How well do first-principles methods describe CsCl-type KF?

### Bulk modulus
| source | value | notes |
|---|---|---|
| r²SCAN | 42.7 GPa | calculated |
| experiment | 37 GPa | B2, high-pressure phase, extrapolated to zero pressure, static compression |